Computed values

Formula & Symmetry & Theory & Heat of formation [eV/atom] \\
\hline
SrRhAgAs & P4/nmm & r2SCAN meta-GGA & -0.6 \\
RuPt5 & P4/mmm & r2SCAN meta-GGA & 0.0 \\
Pd2ZrIn & Fm-3m & r2SCAN meta-GGA & -0.8 \\
RbBaCu2F8 & I-4 & r2SCAN meta-GGA & -2.5 \\
Zr4CuSnC2 & P-6m2 & r2SCAN meta-GGA & -0.7 \\
RbPd(SO4)2 & C2/m & r2SCAN meta-GGA & -1.4 \\
Tl2Co(SeO4)2·6H2O & P21/c & r2SCAN+U & -1.1 \\
Ta3W2Mo3 & Immm & r2SCAN meta-GGA & -0.2 \\